Computed values

crystal & case & functional & remark & transition level above valence band of monoclinic HfO2 (+1/0) [eV] \\
\hline
O vacancy near the interface of the (001) face of monoclinic HfO2 on amorphous SiO2 & within non-crystalline SiO2, 2.0 Å from interface no. 1 & HSE06 hybrid DFT & one site in one model; a metastable level; a nearby site is lower; a lower state of another sort isn't counted; this method missed its lab check & 4.03 \\